Calculated properties

r2SCAN (on a learned potential's structures, which DFT didn't relax again where its forces were small, with any size correction from that potential's own relaxations) run on SrZnO2 in Pnma, ion: O, by: vacancy, directions: 1 finished: migration barrier for O by vacancies along the easiest path = 0.93 eV